Simulation summary

TPSS predicts that BiFePb2O6 in Fm-3m (pressurized to 7.5 GPa) (remark: not the ground state; doubtful: the k-mesh, or the interpolation on it, may be too coarse) has a magnetic moment of 0.3 μ_B/atom.
GGA-PBEsol predicts that CoKO2 in Cmme (-1% isotropic strain within the (110) plane) (remark: doubtful) has an electron band mass of 2.95 m_0.
PET-OMat-S (machine-learned potential) predicts that LaNi2As2 in P4/nmm (-1.2% biaxial strain in the (001) plane) has a mean atomic volume of 17 Å³ per atom.
PET-OMat-S (machine-learned potential) predicts that SnFe4Ti2C in P4/mmm has a mean atomic volume of 12 Å³ per atom.